Computed values

Crystal, Space group, System, Functional, Remark, E_ads^RPA(CO) [eV]
Heusler Ni2NbGa, Fm-3m, "(110) surface, sites: 2", "RPA, on RPBE's structures", -, -1.95
LaIr3(0001) surface, R-3m, -, "RPA, on RPBE's structures", -, -2.45
WRu2(001) surface, I41/amd, -, "RPA, on RPBE's structures", -, -2.26
CaNi3AgB(0001) surface, P6/mmm, -, "RPA, on RPBE's structures", relaxed again to a volume 8% larger than its try's, -1.44
CaPdCu, Pnma, "(010) surface, sites: 2", "RPA, on RPBE's structures", -, -0.95
ZrNb2C3(101) surface, Immm, -, "RPA, on RPBE's structures", -, -1.16
Zr2Rh3Pd3(001) surface, Pmmm, sites: 2, "RPA, on RPBE's structures", -, -1.52
HfTa2C3(101) surface, Immm, -, "RPA, on RPBE's structures", -, -0.83
C11b Hf2Cu(001) surface, -, -, "RPA, on RPBE's structures", -, -2.62
ScHf3, P63/mmc, (10-10) surface, "RPA, on RPBE's structures", -, -2.92
Zr9O2N4(0001) surface, P-3c1, -, "RPA, on RPBE's structures", -, -2.28
ZrTa5C5(021) surface, Cm, sites: 2, "RPA, on RPBE's structures", -, -1.70